{"compound": "B2 strontium monotelluride", "system": "at 3 GPa", "experiment": "SrTe (rock-salt, Fm-3m) at ambient pressure: density = 4.83 g/cm³", "method": "DFT-HSE06", "unit cell dimension a [Å]": 3.977, "density [g/cm3]": 5.683, "⟨dNN⟩ [Å]": 3.444, "distance from tellurium to the closest atom in its first coordination shell [Å]": 3.444, "maximum first-shell bond length around tellurium [Å]": 3.444, "volume change [%]": -6.566}
{"compound": "W2Ru5Ni", "space_group": "Amm2", "system": "-2% biaxial strain in the (001) plane", "method": "DFT-r2SCAN", "near-Fermi-level density of states (DOS, window half-width ≈ 0.2 eV) [states/eV per atom]": 0.610, "mean biaxial stress (tension positive) [GPa]": -13.21}
{"compound": "CsRb3Gd4S8", "space_group": "R-3m", "system": "on the lattice of CsRb3Gd4Se8", "method": "DFT-r2SCAN", "C44 [GPa]": 14.10, "largest atomic spin magnetic moment [μB]": 7.012, "νH": 0.195, "longitudinal wave velocity of the polycrystalline aggregate [km s⁻¹]": 3.552, "vt (polycrystal) [km s⁻¹]": 2.186, "Debye temperature ΘD from the average sound velocity [K]": 226.3}
{"compound": "CaRhAs", "space_group": "P42/mmc", "method": "DFT-PBEsol", "remark": "without LO-TO splitting", "maximum zone-center phonon frequency (no LO-TO splitting) [cm^-1]": 390}
{"compound": "In3GaAl3P7 (indium gallium aluminum phosphide)", "space_group": "No. 160", "method": "DFT-r2SCAN", "volume [Å³/atom]": 23}
{"compound": "bismuth tribromide", "space_group": "No. 14", "system": "[010] axis strained uniaxially by -1%", "method": "vdW-DF2", "average electron effective mass [m_e]": 0.66}
{"compound": "C4H5N3O2", "space_group": "No. 1", "system": "at 4 GPa", "method": "rVV10", "remark": "doubtful", "average electron effective mass [m_e]": 2.43}
{"compound": "Ga3Al2N4P", "space_group": "R3m", "system": "+2.4% uniaxial strain along [0001], other dimensions held", "method": "DFT-PBEsol", "near-Fermi-level density of states (DOS, window half-width ≈ 0.2 eV) [states/eV per atom]": 0.108, "strain energy [meV per atom]": 7.326, "σ (uniaxial, tension positive) [GPa]": 7.464}
{"compound": "SmAsO4", "space_group": "I41/a", "system": "+1.6% biaxial strain in the (001) plane, other dimensions held", "method": "DFT-PBEsol", "⟨dNN⟩ [Å]": 1.837, "distance from oxygen to the closest atom in its first coordination shell [Å]": 1.717, "maximum first-shell bond length around oxygen [Å]": 1.717}
{"compound": "MnFe6Ge6", "space_group": "P6/mmm", "system": "+1% uniaxial strain along [11-20]", "method": "DFT-r2SCAN", "volume [Å³/atom]": 14}
{"compound": "CuTePSe", "space_group": "No. 160", "system": "keeping the CuTeAsSe lattice", "method": "DFT-HSE06", "⟨dNN⟩ [Å]": 2.469, "mean bond length between the P site and its 4 nearest neighbours [Å]": 2.568}
{"compound": "C5H5NO", "space_group": "No. 92", "method": "r2SCAN+rVV10", "calculated lowest direct bandgap [eV]": 3.479}
{"compound": "V-Ir-Zn compound V2Ir3Zn", "space_group": "No. 123", "system": "at 4.5 GPa", "method": "PBEsol+SOC", "near-Fermi-level density of states (DOS, window half-width ≈ 0.2 eV) [states/eV per atom]": 0.915}
{"compound": "SrNbF6 (strontium niobium fluoride)", "space_group": "No. 225", "method": "SCAN+rVV10", "calculated band gap [eV]": 0.0}
{"compound": "Mo-Au compound MoAu2", "space_group": "No. 71", "method": "EAM (force field)", "lowest ω_opt(Γ) (< 0 if imaginary) [cm^-1]": 59.91}
{"compound": "C7H5As", "space_group": "No. 7", "method": "rev-vdW-DF2", "average electron effective mass [m_e]": 2.05}
{"compound": "Ni-Pd-In compound NiPd4In", "space_group": "No. 65", "method": "DFT-PBEsol", "magnetic moment per atom [Bohr magnetons per atom]": 0.1}
{"compound": "Cr-Fe compound Cr3Fe", "space_group": "No. 223", "method": "DFT-r2SCAN", "remark": "doubtful", "volume [Å³/atom]": 11}
{"compound": "Hf-Ir compound Hf5Ir", "space_group": "No. 12", "method": "PET-MAD-S 1.6 (machine-learned potential)", "lowest ω_opt(Γ) (< 0 if imaginary) [cm^-1]": 55.88}
{"compound": "Nb-Sn compound NbSn", "space_group": "No. 166", "method": "PET-OMat-S (machine-learned potential)", "E_form [eV atom⁻¹]": 0.1}
{"compound": "Co6PdGe4 (cobalt palladium germanide)", "space_group": "No. 156", "method": "SevenNet-0 (machine-learned potential)", "C44 [GPa]": 26.30, "νH": 0.423, "longitudinal wave velocity of the polycrystalline aggregate [km s⁻¹]": 4.163, "vt (polycrystal) [km s⁻¹]": 1.517, "Debye temperature ΘD from the average sound velocity [K]": 215.9}
{"compound": "Mg4SSe3", "space_group": "No. 156", "method": "DFT-PBEsol", "volume [Å³/atom]": 25}
{"compound": "Pb4CdS4Se", "space_group": "R3m", "method": "DFT-PBEsol", "harmonic average of the effective mass of holes over crystal directions [m_e]": 0.192}
{"compound": "C7H10N2O2", "space_group": "P-1", "method": "HSE06+BSE", "electron–hole binding energy of the lowest direct excitonic state [eV]": 2.920, "photon energy of the first optically allowed exciton resonance [eV]": 4.229, "refractive index n at 589 nm with electron-hole interaction": 1.731}
{"compound": "MgCdHg2Te4 (magnesium cadmium mercury telluride)", "space_group": "No. 121", "method": "B3LYP", "volume [Å³/atom]": 37}
{"compound": "In2Al4P3Sb3", "space_group": "No. 156", "system": "under biaxial strain of -2% in the (0001) plane", "method": "DFT-r2SCAN", "calculated band gap [eV]": 0.0}
{"compound": "Ba-Cu-Sn compound BaCuSn2", "space_group": "No. 63", "method": "PET-OMat-S (machine-learned potential)", "Hill-averaged shear modulus GH [GPa]": 25.00, "Hill-averaged Young's modulus [GPa]": 63.04, "νH": 0.261, "longitudinal wave velocity of the polycrystalline aggregate [km s⁻¹]": 3.444, "vt (polycrystal) [km s⁻¹]": 1.960, "Debye temperature ΘD from the average sound velocity [K]": 213.7}
{"compound": "Sr2SnBr8 (strontium tin bromide)", "space_group": "No. 12", "method": "DFT-PBEsol", "E_form [eV atom⁻¹]": -1.6}
{"compound": "BiMnF6", "space_group": "R-3", "method": "DFT-r2SCAN", "density [g/cm3]": 5.145, "⟨dNN⟩ [Å]": 1.974, "unit cell dimension a [Å]": 5.350, "c lattice constant [Å]": 14.76, "mean bond length between the Mn site and its 6 nearest neighbours [Å]": 1.933}
{"compound": "C2H6Cl5SeTa", "space_group": "No. 36", "method": "r2SCAN+D3(BJ)", "remark": "doubtful", "average electron effective mass [m_e]": 4.92}
{"compound": "Ti-Nb-Ru-Co compound Ti3NbRu3Co", "space_group": "No. 99", "method": "DFT-PBEsol", "magnetic moment per atom [Bohr magnetons per atom]": 0.2}
{"compound": "beta-dimagnesium silicate", "system": "under biaxial strain of +2.4% in the (001) plane", "experiment": "unstrained Mg2SiO4 (forsterite, Pnma): band gap = 8.7 eV (300 K, normal-incidence specular reflectance)", "method": "M06-2X", "calculated lowest direct bandgap [eV]": 9.653}